When a neutral vacant P site (9-fold site) in niobium cobalt phosphide NbCoP [P31m] (27-atom cell) is calculated with HSEsol, the density of states within about 0.4 eV of the Fermi energy is 0.364 states/eV per atom.
When intermetallic Ta₆Ru₇ [R-3m] is calculated with GGA-PBEsol, the density of states within about 0.4 eV of the Fermi energy is 1.126 states/eV per atom, the G_Hill is 95.66 GPa, the modulus of elasticity (Hill average) is 257.4 GPa, the C11 is 420.8 GPa, the C12 is 226.5 GPa and the C13 is 187.2 GPa.
When a sheet of tantalum tin sulfide TaSnS₄ [C2/m] (1 layer) is calculated with rev-vdW-DF2, the energy of cleavage is 0.38 J m⁻².
We ran r²SCAN+D4 on a Cd-on-Zn substitution (12-fold site) in barium zinc silicide BaZn₆Si₂ [P4/mmm] (1 in 24) and found that its density of states within about 0.4 eV of the Fermi energy is 0.247 states/eV per atom.
When Si substituting for Ga in Y2Co4GaGe3 [P-4m2] (1 in 4) is calculated with GGA-PBEsol, the substitution energy E_sub is -0.81 eV.
When the (110) surface of titanium rhodium arsenide TiRhAs [F-43m] (10.3 Å film) is calculated with HSE06, the theoretical minimum vertical band gap is 0.546 eV.
We ran GGA-PBEsol on the intermetallic Ti₃IrRh₂(101) surface [P4/mmm] (8.4 Å film) and found that its density of states within about 0.2 eV of the Fermi energy is 0.770 states/eV per atom.
When an I-on-Te substitution (site 1 of 4) in ditellurium bromide [Pnma] (1 in 32) is calculated with LDA, the theoretical energy separation between the highest filled and lowest empty states is 0.000 eV.
When an Al-on-Ga substitution (site 2 of 3) in In₃Ga₃SeTe₅ [Cm] (1 in 9) is calculated with LDA (remark: doubtful: it includes the strain energy of another functional's geometry), the substitution energy E_sub is -0.24 eV.
We ran r²SCAN on the (100) surface of barium gold arsenide BaAu₄As₂ [C2/m] (8.0 Å film) and found that its surface energy per unit area is 0.36 J m⁻².
When Mg substituting for Pd in B2 PdCu [Pm-3m] (1 in 16) is calculated with r²SCAN, the unit-cell parameter a is 2.983 angstrom, the mean dopant-site bond length (CN = 8) is 2.619 angstrom and the ΔV/V (per-atom volumes) is 0.342 %.
We ran LDA on RuIrO4 [I41md] (remark: doubtful: it includes the strain energy of another functional's geometry) and found that its ΔEf is -1.39 eV per atom.
When a sheet of Bi2SbGaTe6 [Pm] (1 layer) is calculated with LDA (remark: doubtful), the ionization energy is 5.09 eV.
We ran HISS on Cu₂CdSnS₃Se [Cm] and found that its theoretical energy separation between the highest filled and lowest empty states is 1.432 eV.
When intermetallic Ir₇Cu [Fm-3m] is calculated with WC, the density of states within about 0.4 eV of the Fermi energy is 1.199 states/eV per atom.
When the (001) surface of lead palladium chloride Pb₂PdCl₆ [P2₁/c] (4.0 Å film) is calculated with rev-vdW-DF2 (remark: doubtful: it includes the strain energy of another functional's geometry), the surface energy per unit area is 0.22 J m⁻².
We ran r²SCAN on a neutral vacant vanadium site (6-fold site) in vanadium gallium germanide V₅GaGe₂ [C2/c] (32-atom cell) and found that its avg. 1NN radial relaxation around the defect (+ outward, − inward) is -0.098 angstrom and its maximum host-atom displacement Δr_max is 0.162 angstrom.
When the rubidium chromium fluoride Rb₂CrF₅ [P4/mmm] is calculated with HSE06, the theoretical maximum gap around the Fermi energy is 5.133 eV, the theoretical energy separation between the highest filled and lowest empty states is 5.133 eV and the maximum site-projected spin moment is 2.559 μ_B.
When a sheet of NbW₂S₄Te₂ [Cm] (1 layer) is calculated with r²SCAN (remark: doubtful: it includes the strain energy of another functional's geometry), the ΔEf is -0.72 eV per atom.
We ran GGA-PBEsol on a Cu-on-Co substitution (8-fold site) in intermetallic Fe₂Co₃ [I4/mmm] (1 in 15) and found that its substitution energy E_sub is 0.62 eV.
We ran vdW-DF-C09 on the intermetallic AgAl(100) surface [C2/m] (8.2 Å film) and found that its E_vac − EF is 4.29 eV.
When neutral interstitial P in Ga₃PAsSb [P-4m2] (24-atom cell, from the pure elements) is calculated with PET-OMAD-S (machine-learned potential), the formation enthalpy is 2.05 eV.
When intermetallic Sr₂CaNi₉ [R3m] is calculated with SevenNet-l3i5 (machine-learned potential), the atomic volume is 15.2 A^3/atom.
We ran WC on the hafnium zirconium molybdenum nitride HfZr₄MoN₆ [P3m1] and found that its density of states within about 0.4 eV of the Fermi energy is 0.411 states/eV per atom.
We ran HSE06 on the intermetallic ScPtAl(001) surface [Pnma] (11.3 Å film) and found that its theoretical energy band gap is 0.00 eV.
When Te substituting for Ta in M-YTaO4 [C2/c] (1 in 4) is calculated with optB86b-vdW+U, the M_tot per cell is 1 μ_B and the maximum site-projected spin moment is 0.195 μ_B.
We ran HSE06 on a Cd-on-In substitution in intermetallic LaAgInGa [F-43m] (25% Cd) and found that its theoretical energy separation between the highest filled and lowest empty states is 0.000 eV and its maximum site-projected spin moment is 0.154 μ_B.
When a Si-on-As substitution in BaSbAs [P3m1] (1 in 9) is calculated with HSE06 (remark: doubtful: it includes the strain energy of another functional's geometry), the substitution energy E_sub is 1.00 eV.
We ran r²SCAN+SOC on the (100) surface of Sr2Cu2Zn [Immm] (6.3 Å film) and found that its E_vac − EF is 2.62 eV.
We ran GGA-PBEsol on a Sb-on-S substitution (next to 1 In, 2 Mg and 1 Sc) in magnesium scandium indium sulfide MgScInS₄ [Imma] (1 in 16) and found that its substitution energy E_sub is 3.22 eV.
We ran r²SCAN on HfZrTi2Al3 [Amm2] and found that its density of states within about 0.4 eV of the Fermi energy is 0.582 states/eV per atom and its formation energy referenced to the P6/mmm phases of Hf₂Ti₂Al₃ and Zr₂Ti₂Al₃ is 1.042 meV per atom.
When a neutral vacant Nb site in titanium niobium silicide Ti₂NbSi₂ [P4/mbm] (30-atom cell, from the pure elements) is calculated with revTPSS (remark: doubtful: it includes the strain energy of another functional's geometry), the formation enthalpy is 3.92 eV.